Simulation summary

crystal  system  theory  remark  Arrhenius activation energy of molecular desorption (250 °C) [eV]  log10 of the rate constant of molecular desorption in s⁻¹ (150 °C)  log10 of the rate constant of molecular desorption in s⁻¹ (250 °C)  log10 of the rate constant of molecular desorption in s⁻¹ (350 °C)  log10 of the rate constant of molecular desorption in s⁻¹ (450 °C)
OH-terminated amorphous SiO₂ (4.1 OH nm⁻²)  pentakis(dimethylamido)tantalum adsorbed, slab cell with a surface area of 1.45 nm²  transition-state theory on ωB97M-V//r²SCAN+rVV10  not checked against measurements; one patch of a glass that a learned potential made; the slab has a lower form  1.13  6.3  8.9  10.6  11.8